HSE06 run on BaSrCaMoO6 (F-43m) finished: atomic volume = 14.3 Å3/atom
r2SCAN+rVV10 run on La4Pb2Bi (I-42d) finished: atomic volume = 34.2 Å3/atom
r²SCAN run on tetragonal Ba3Ti2O7 (I4/mmm) finished: atomic volume = 14.3 Å3/atom
r²SCAN run on Co2FeAl (Fm-3m) finished: atomic volume = 11.3 Å3/atom